At the r2SCANh level, In3GaSb4 [I212121, #24] (remark: doubtful: it includes the strain energy of another functional's geometry) shows an energy relative to the P-4m2 ordering of -5.027 meV atom⁻¹.

At the r²SCAN level, TiAlO3 [Pnma, #62] (-1.5% uniaxial strain along [010]) shows a maximum first-shell Ti–neighbour separation r_max of 2.299 Å and a ⟨ε_⊥⟩ of 0.424 %.